crystal; symmetry; functional; cell volume per atom [A^3/atom]
tetragonal Be4Ga3Mn9; P4/mmm; r2SCAN; 12
monoclinic CeF6K3; P2_1/c; r²SCAN+U; 20